Calculated properties

Al(acac) adsorbed on Ru(10-15), acac: acetylacetonate
functional: rev-vdW-DF2
shortest bond from adsorbate Al to surface Ru: 2.57 Å
shortest bond from adsorbate C to surface Ru: 2.18 Å
shortest bond from adsorbate O to surface Ru: 2.12 Å
longest C-C bond length within the adsorbate: 1.50 Å
longest Al-O bond length within the adsorbate: 1.92 Å
longest C-O bond length within the adsorbate: 1.38 Å